As measured, CuGdSi (AlB2 type, P6/mmm) has a saturation moment per atom of 2.3 μB. Within r²SCAN, CuGdSi (#187) is found to have a highest magnetic moment on any atom of 7.15 μB, a spontaneous magnetization of 1.50 T, a magnitude of the spin polarisation of the Fermi-level density of states of 29 % and a ferromagnetic stabilization energy relative to the lowest competing magnetic order of 39 meV per magnetic atom.
AsH<sub>3</sub>/Si(100) (Ge–Ge dimer site) was studied in PySCF (PBE-D3), where its adsorption energy E<sub>ads</sub> of the intact molecule (positive if exothermic) equals 0.653 eV, its E<sub>a</sub> (H transfer) equals 0.379 eV, its dissociated-state binding energy E<sub>b</sub> equals 2.12 eV and its E<sub>tot</sub>(intact adsorbate) − E<sub>tot</sub>(dissociated adsorbate) equals 1.46 eV.
Within our DFT code (r2SCAN), the NbC-gated HfO<sub>2</sub>/SiO<sub>2</sub> (2.8 nm/0.6 nm) dielectric stack is found to have a Vth of -0.524 V, a log10 of the gate leakage J<sub>leak</sub> of -3.42 A/cm² and an effective work function (EWF) of 3.69 eV.
Within r2SCAN+rVV10, the (331) surface of LiMgPtSn (F-43m) is found to have a surface energy of 1.12 J/m2.
Within r²SCAN, ScSiS<sub>3</sub> (#148) is found to have an electronic part of the relative permittivity at the r²SCAN level of 5.92.
Within our DFT code (PBEsol), Si: the Si(001) surface with 1 Al and 3 N added, structure f159b1 is found to have an energy relative to the initial configuration of -4.40 eV.
Within BEEF-vdW, PtScLa (#139) is found to have a ΔE<sub>f</sub> of -0.86 eV/atom.
Within r²SCAN, CrCa<sub>19</sub>S<sub>20</sub> (#4) is found to have a ρ of 2.65 g cm⁻³, an energy above the convex hull of competing phases of 20 meV per atom and a cohesive energy of 4.92 eV/atom.
The (221) surface of LaIr3 (Pm-3m) (another cut) was studied in GGA-PBE, where its surface energy equals 1.01 J/m2.
In experiments on YLiF4 (I41/a), the band gap is 10.48 eV. Within HSE, tetragonal YLiF<sub>4</sub> is found to have a calculated min. direct gap of 10.42 eV.
Pb3Mg4TiO12 (R3) was studied in G₀W₀@r2SCAN, where its calculated G₀W₀ quasiparticle band gap equals 2.95 eV.
Within r²SCAN, La<sub>2</sub>BaO<sub>4</sub> (#227) is found to have an average volume per atom of 20.6 Å³ per atom.